Simulation summary

Within PBE+D3(BJ), neutral Vac_{Br} in VBrCl (Cm) (supercell size: 36 atoms) is found to have a mean outward shift of the defect site's first shell of neighbours of -0.066 Å and a largest shift of a host atom of 0.152 Å.